Simulation summary

We ran rev-vdW-DF2 on CH3CH2I adsorbed on the (0001) surface of ruthenium precovered with 1.3 hfac per nm² (1.59 nm² cell, hfac: hexafluoroacetylacetonate) and found that its Bader charge on the adsorbate (net) is 0.28 e, its change in surface work function after adsorption is -0.56 eV and its harmonic ν_max of the adsorbate is 3059 cm^-1.